Computed values

AlAuTi (#216) / PET-MAD-S 1.6 (machine-learned potential) / bulk modulus K 130 GPa
In4PtIrSr2 (#38) / hybrid DFT (HSE06) / bulk modulus K 58 GPa
MnNb (Pm-3m) / DFT (r2SCAN) / bulk modulus K 233 GPa
BaAu2SiSe4 (I222) / PET-MAD-S 1.6 (machine-learned potential) / bulk modulus K 34 GPa
MgCa2TeS2 (#15) / DFT (PBEsol) / bulk modulus K 54 GPa
YAgP (P-6m2) / DFT (PBEsol) / bulk modulus K 103 GPa
ZnNaRb2F6 (#225) / DFT (PBEsol) / bulk modulus K 43 GPa
BaPb3Ga4O10 (P1) / DFT (r2SCAN) / bulk modulus K 66 GPa
CaSr2Te3 (#164) / SOGGA / bulk modulus K 38 GPa
In4NP2As (#8) / MACE-MPA-0 (machine-learned potential) / bulk modulus K 70 GPa
Cd3AuCa (#107) / DFT (PBEsol) / bulk modulus K 57 GPa
ZnCu2I4 (#111) / PET-OMat-S+D3(BJ) (machine-learned potential) / bulk modulus K 30 GPa
SrBa2Li3P3 (#155) / DFT (PBEsol) / bulk modulus K 42 GPa
AuCuV6 (#200) / DFT (PBEsol) / bulk modulus K 203 GPa
Al4CuIr2 (#166) / DFT (PBEsol) / bulk modulus K 171 GPa
PbRuTaLi (#216) / PET-MAD-S 1.6+D3(BJ) (machine-learned potential) / bulk modulus K 186 GPa